HSE06 on r²SCAN+rVV10 geometries gives m-phase Hf0.5Zr0.5O2 (P21/c) containing lanthanum at 3.12% and tantalum at 3.12% of all cations (fully relaxed Hf15Zr15LaTaO64 supercell, one special quasi-random structure) (remark: not checked against measurements) an energy relative to the polar orthorhombic Pca2_1 phase of -54.2 meV per formula unit.
HSE06 on r²SCAN+rVV10 geometries predicts that HfO2:Ce (Pca2₁, Ce on 6.25% of cation sites) (in-plane lattice fixed to the polar phase's (111) plane at +3% biaxial strain, most stable orientation of this phase, one Hf30Ce2O64 special quasirandom structure) (remark: not checked against measurements) has a relative energy with respect to the ferroelectric Pca2_1 film of 0.0 meV per formula unit.
optB88-vdW//r²SCAN+rVV10 predicts that the reaction PH3 → PH2* + H* on adsorbate-free Si(100) with p(2×2) dimer buckling (simulation cell cross-section 1.18 nm²) (remark: not checked against measurements) has a final-state energy with products adsorbed, relative to reactants at infinite separation of -1.94 eV.
HSE06//r²SCAN+rVV10 predicts that the reaction HCl(g) → HCl(surface, split or whole) on HCl-adsorbed a-HfO2 (2.5 HCl/nm², initially bare surface) (1.20 nm^2 surface supercell) (remark: not checked against measurements; a rebuilt layer, which a real surface needn't reach; one patch of a glass that a learned potential made) has a coverage-averaged reaction energy, 0 → this coverage of -1.76 eV and an average ΔE of reaction over the coverage range from 0.8 per nm² to the present coverage of -1.41 eV.
r²SCAN+rVV10 predicts that the reaction Si-O + HCl → Si-Cl + H-O of one molecule with one Si-O bond in fluorosilicate glass (SiOF) with 7 atomic percent fluorine (model composition Si36F8O68) (at one 1.62 Å bond picked for a low product, with the attacked Si bonded to 1 F and 3 O, and the leaving O to 2 Si at an angle of 135° to the bond, at the transition state) (remark: the glass is a bond-switching model) has a net atomic charge on the attacked Si (Bader) of 3.23 e, a QTAIM charge of the leaving O atom of -1.56 e, a q_Bader(Cl of the molecule) of -0.64 e and a Bader effective charge of the H atom that undergoes transfer of 0.61 e.
optB88-vdW//rev-vdW-DF2 predicts that the reaction Mo(C6H6)(CO)3(g) + 3/4 CH3CH2OH(g) → Mo(s) + 5/4 C6H6(g) + 3/4 CH3CHO(g) + 3/2 CO2(g) (remark: this method missed its lab check, putting depositions too far uphill) has an electronic energy change of the reaction, ΔE of -0.61 eV, a Δ_rG at 200 °C, p_i = 1 bar for every gas of -1.68 eV, a Δ_rG at 300 °C, p_i = 1 bar for every gas of -1.89 eV and a Δ_rG at 400 °C, p_i = 1 bar for every gas of -2.10 eV.
r²SCAN ΔSCF on r²SCAN+rVV10 geometries predicts that an O atom (bonded to C; one of 4 alike) of intact adsorbed Mo(CO)6 on Ir(111) slab with a p(2×2) array of O adatoms in threefold fcc positions (¼ monolayer) (coverage 0.98 × 10¹⁴ cm⁻²) (remark: not checked against measurements; partly dissociated, with a bond stretched by over 18%; at best metastable, as a reacted form is lower; a bond of the surface opens) has a core-level shift (CLS) of O 1s, after addition of the surface's pre-adsorption work function, with respect to O bound to C in the free hexacarbonylmolybdenum(0) molecule of -1.51 eV, an initial-state part of the O 1s shift (relative to O bonded to C in gaseous hexacarbonylmolybdenum, after adding the adsorbate-free surface's work function) of 0.60 eV and a final-state (screening) part of the O 1s shift (relative to O bonded to C in gaseous hexacarbonylmolybdenum, after adding the adsorbate-free surface's work function) of -2.11 eV.
RPBE gives interstitial H solute at the asymmetric 52.2° Σ75 (3 -4 0)/(2 -11 10) boundary in fcc Cu (site 1 of 151, sorted from most to least stable with an ML potential, 1.04 solute atoms nm⁻²) (remark: not checked against measurements; may depend on the cell's size) an impurity segregation energy from the most stable site in the copper bulk (negative if the impurity is bound) of -0.24 eV.
PBE0-D3(BJ) gives gaseous Ru(acnac)3 (acnac: 4-methylamino-3-penten-2-onato) a total dipole moment of 2.59 D, a HOMO level of -4.87 eV, a calculated ΔE_HOMO-LUMO of 3.10 eV, a zero-point correction of 1217.0 kJ mol⁻¹, a standard entropy S° at 298 K of 771 J/(mol K) and a strongest infrared absorption peak, harmonic wavenumber of 1579 cm⁻¹.
DD-PBE0 on HSE06 geometries predicts that the point defect V_{O} in baddeleyite (ZrO2) (charge -1, spin 1/2, on the O site with 4 Zr at a mean 2.21 Å, about C1 symmetry, nucleus: Zr with 6 O at 2.11 to 2.22 Å, 3.31 Å from the atom with the most spin) (remark: not checked against measurements) has a quadrupolar coupling constant of ⁹¹Zr of -39.2 MHz.
HSE06 ΔSCF on r²SCAN+rVV10 geometries gives a C atom (bonded to 3 H and In, and to Al of the surface) of intact adsorbed InMe3 on am-Al2O3 with a surface F concentration of 7.2 at./nm² (coverage 0.90 × 10¹⁴ cm⁻²) (remark: its lab check passed, but had no case like this; one small patch, and a learned potential made the glass; the surface is metastable, as it has a lower form; at best metastable, as a reacted form is lower; a bond of the surface opens) a binding energy E_b of the carbon 1s level with respect to the vacuum level of the surface without adsorbates (calibrated to one measured line) of 290.50 eV.
harmonic transition-state theory on optB88-vdW//rev-vdW-DF2 gives the elementary step SiClI2* + * → SiI2* + Cl* on NbSi2(10-12) with Si termination (remark: the same calculation in rev-vdW-DF2 missed its lab check on barriers; the surface itself rearranges) a common logarithm of the rate constant of the back reaction in s⁻¹ per site, at 300 °C and unit coverages of 7.1.
r²SCAN+rVV10 predicts that (cyclopentadienyl)trimethoxohafnium adsorbed on a full inhibitor layer of acetic acid (bound by AcOH → C2H3O2* + ½ H2; 7.6 per nm²), less one molecule per cell, on clean (0001) surface of ruthenium (simulation cell cross-section 1.57 nm²) has a d(H_ads–Ru_surf), shortest of 2.82 Å, a height of the precursor's Hf relative to the undisturbed layer's topmost non-H atom of 2.4 Å and a Bader charge of the adsorbate of 0.00 e.
harmonic transition-state theory on optB88-vdW//rev-vdW-DF2 predicts that dissociation of adsorbed Si2H6 into 2 adsorbed SiH3 on the Ni/Si-terminated NiSi(111) surface (remark: the same calculation in rev-vdW-DF2 missed its lab check on barriers) has a decadic logarithm of the forward rate coefficient in s⁻¹ at 200 °C of 6.9, a decadic logarithm of the forward rate coefficient in s⁻¹ at 300 °C of 8.0, a decadic logarithm of the forward rate coefficient in s⁻¹ at 400 °C of 8.7, a common logarithm of the rate constant of the back reaction in s⁻¹ per site, at 300 °C and unit coverages of -7.1 and a log10 of the reactive sticking probability at 300 °C of -6.2.
optB88-vdW//rev-vdW-DF2 predicts that the surface reaction H2O(ads) + O(ads) → 2 OH(ads) on N/Ti-terminated TiN(100) (remark: the same calculation in rev-vdW-DF2 missed its lab check; a lower minimum lies just before the saddle; the top lies below the separated reactants or products) has an E_act vs. separately adsorbed reactants of -0.58 eV.
DFT-r2SCAN gives N at the coincidence interface of Ir(111) with N-terminated wurtzite AlN(000-1) (interfacial solute density of one atom per 0.77 nm², 4:3 surface cells in coincidence at 30°, AlN side strained by 1% and 1%) (remark: not checked against measurements; an idealized interface, with no sites tried inside the AlN) an E_seg,min (from a bulk Ir interstitial site, negative if bound) of -1.74 eV.
HISS predicts that interstitial oxygen in amorphous gallium zinc oxide (Ga:Zn = 2:1) (site whose q = 0 relaxed structure is a peroxide, cation distances 1.94 Å (Ga) and 1.96 Å (Ga) for one O, 1.89 Å (Ga) and 2.33 Å (Zn) for the other) (remark: a learned potential made the glass; not checked against measurements, and a related check on crystals missed; a single hole may be bound too weakly; one site in one model) has an effective correlation energy U of -0.13 eV.
DFT (LDA) gives a 3-layer stack of GaSe in AbbA CaaC AbbA stacking (sites lettered from the bottom, anions in capitals) (remark: not checked against measurements) an in-plane lattice constant held at the single-layer value of 3.706 Å, an electrostatic potential difference (vacuum above minus vacuum below) of 0.0 mV and an out-of-plane 2D polarization (positive upward) of 0.000 pC/m.
r²SCAN+rVV10 predicts that the reaction N-H* + HfCp(NMe2)3 → N-Hf(C5H5)(NMe2)2* + HNMe2 (HfCp(NMe2)3 = (cyclopentadienyl)tris(dimethylamido)hafnium) at a full inhibitor layer of CF3COOH (bound by CF3COOH + NH2* → C2O2F3* + NH3; 3.4 per nm²), less one molecule per cell, on amorphous Si3N4 with 4.3 NH2 and 4.3 NH per nm² (1.16 nm² cell) (remark: not checked against measurements; an unconfirmed saddle; its edge-sharing tetrahedra may be unusually reactive; one patch of a glass that a learned potential made; the slab has a lower form) has a TS energy relative to separated reactants of 0.43 eV, a surface reaction barrier starting from the adsorbed state of 1.46 eV and a shift of the transition-state energy by the inhibitor, inhibited less uninhibited surface, each at its best site of 0.91 eV.
r²SCAN+rVV10 predicts that the reaction P (adatom) + As (top layer) → P (top layer) + As (adatom) (an adatom's exchange into the top layer) on clean AlAs(110) surface (periodic surface cell, 1.36 nm²) (remark: not checked against measurements; a lower path may exist) has a forward reaction barrier, E_a,fwd of 0.80 eV and an activation energy for the back reaction of 0.83 eV.
transition-state theory on optB88-vdW//r²SCAN+rVV10 (no better than guessing on published processes) gives the initial uptake of HfCl4 after the inhibitor butylphosphonic acid (100 Pa; a layer with a one-molecule gap in each cell wherever it stays) on (100)-oriented Si substrate (2×1, every dimer atom bonded to one H) relative to an amorphous SiO2 substrate (4.1 OH/nm²) (precursor partial pressure 10 Pa) (remark: r2SCAN+rVV10 missed its lab check on sticking probabilities; first steps on ideal surfaces, not a film's selectivity; one patch of a glass that a learned potential made; the slab has a lower form; this approach missed its lab check on selectivity; uptake on SiO2 may be too high) a log10 of the uptake rate on hydrogen-terminated silicon relative to SiO2 at 150 °C of -4.9, a log10 of the uptake rate on hydrogen-terminated silicon relative to SiO2 at 250 °C of -4.7 and a log10 of the uptake rate on hydrogen-terminated silicon relative to SiO2 at 350 °C of -4.5.
B2GP-PLYP-D3(BJ)//ωB97X-D3(BJ) gives gaseous ZnMe(nPr) (name: methyl(propyl)zinc) an ionisation energy (vertical) of 8.87 eV.
ωB97M-V/SMD//B3LYP-D4 predicts that the reaction of Si(NH2)2(OH)-NHSiH3 (SiN cluster model) with liquid water to break the Si-N bond (in neat water with 3 additional explicit waters, associative route) (remark: this method missed its lab check) has an electronic energy of adduct INT3 minus the sum of the electronic energies of the isolated reactants of -35.3 kJ mol⁻¹, an electronic energy change from the separated reactants to the fourth transition state (transfer of hydrogen) of -26.5 kJ mol⁻¹, a ΔE_el for separated reactants → Int4 (adduct) of -44.8 kJ mol⁻¹, an electronic energy of TS5 (Si–N bond cleavage) relative to the separated reactants of -38.7 kJ mol⁻¹ and a relative electronic energy of the product complex (separated reactants set to zero) of -97.2 kJ mol⁻¹.
DFT-r2SCAN gives an O atom (neighbours Ga at 1.86 Å (which has 4 O), Ga at 1.93 Å (5 O), In at 2.04 Å (5 O); 2.59 Å from the defect) at interstitial H (charge 0; as unbonded H; nearest metals Ga at 2.2 Å, Ga at 2.9 Å, Ga at 3.0 Å, Ga at 3.1 Å and Ga at 3.1 Å) in amorphous In-Ga-O with In:Ga = 1:5 (remark: a learned potential made the glass; this form is never the stable one in HSE06) a ¹⁷O isotropic hfcc of -7.5 MHz, a ¹⁷O hyperfine tensor eigenvalue closest to zero of -0.7 MHz, a ¹⁷O HFC tensor principal value of intermediate magnitude of -1.0 MHz and a largest-magnitude principal value of the ¹⁷O hyperfine tensor of -20.9 MHz.
rev-vdW-DF2//r²SCAN+rVV10 predicts that acetylacetone (enol) adsorbed on a free monolayer of WSe2 (associative (non-dissociative) adsorption at 0.66 nm⁻²) (remark: not checked against measurements) has an adsorption energy, defined as E(adsorbate/surface) − E(surface) − E(free adsorbate) of -0.47 eV.
PBE0-D3(BJ) gives gaseous Pb(OiPr)4 a coordination bond length Pb-O, central atom to ligand of 2.069 Å, an IAO charge on the central Pb of 1.55 e and a Bader charge of the central Pb atom of 2.02 e.
r²SCAN + Landauer transport gives the fcc-Cu(111)/melt-quenched-TaN/fcc-Cu(111) stack with a barrier of about 20 Å (lowest-E of 3 small samples, bottom → top, close-packed rows ∥, leads aligned) (remark: this method missed its lab check on sharp joins of pure metals; a learned potential made the glass) a resistance-area product of 6.98 fΩ m², an average probability of electron reflection of 88.6 % and a specific Landauer conductance (per unit area) of 0.1269 ×10¹⁵ S/m².
RPBE on PBEsol geometries gives the ⟨a⟩ edge dislocation on the basal plane in Zr [P6_3/mmc, hexagonal] (b = 1/3⟨11-20⟩, line direction ⟨1-100⟩, slip plane (0001), dislocation dipole array with core separation 27 Å) (remark: not checked against measurements) a line energy of the dislocation, sum of core energy and elastic strain energy of 0.668 eV/Å.
HSE06 on r²SCAN geometries gives an O atom (bonded to 4 Zn; to 1 In and 3 Zn without the defect; 2.19 Å from the defect) at interstitial H (charge -1; as a hydroxyl; nearest metals In at 2.6 Å, Zn at 2.6 Å, In at 2.6 Å, Zn at 2.7 Å and In at 2.9 Å) in amorphous In-Zn oxide (In:Zn = 1:1) (remark: such values missed their lab check; a learned potential made the glass; it may ionize in a larger cell; metals trap two of the electrons, and in HSE06 such forms are almost never as stable as charge +1) a nuclear quadrupole coupling constant C_Q of ¹⁷O of -1.14 MHz.
optB86b-vdW on r²SCAN geometries gives the point defect La_{Ti} in TiAl3 [I4/mmm, tetragonal] (remark: not checked against measurements) a solution energy of La relative to bulk La and bulk Ti of 2.44 eV.
transition-state theory on r²SCAN+rVV10 gives a single Cu adatom on W(110) with 0.25 ML Zn substituted into the top layer (remark: not checked against measurements; the added element's arrangement is assumed; the prefactor is assumed, and may be tenfold off) a k_ex per path, adatom ↔ surface atom (T = 25 °C) of 4.2 s⁻¹, a k_ex per path, adatom ↔ surface atom (T = 100 °C) of 880 s⁻¹, a k_ex per path, adatom ↔ surface atom (T = 250 °C) of 390000 s⁻¹ and a k_ex per path, adatom ↔ surface atom (T = 400 °C) of 1.1e+07 s⁻¹.
PBE0-D3(BJ)//ωB97X-D3(BJ) gives gaseous ZrF(NH2) (name: amidofluorozirconium) (remark: not checked against measurements; a ground state's spin is unsure) an ionisation energy (vertical) of 6.72 eV, an AIE of 6.49 eV, an E(neutral) − E(anion) with both at the neutral equilibrium geometry of 0.61 eV and an electron affinity E(optimized neutral) − E(optimized anion) of 0.65 eV.